* Tl3VSe4 in I-43m: HISS computed bandgap energy 2.66 eV
* AgCuBr6 in R-3: HISS (remark: doubtful: a missing or small moment may come from starting with too little spin, or none) computed bandgap energy 0.00 eV
* LiAg4F5 in I4/m: MS-B86bl computed bandgap energy 0.37 eV
* cristobalite-type AlPO4 in I-4, uniaxially strained by +0.75% along [100]: N12-SX computed bandgap energy 7.68 eV; vs experimental value: unstrained AlPO4 (phase not stated): optical gap 8.1 eV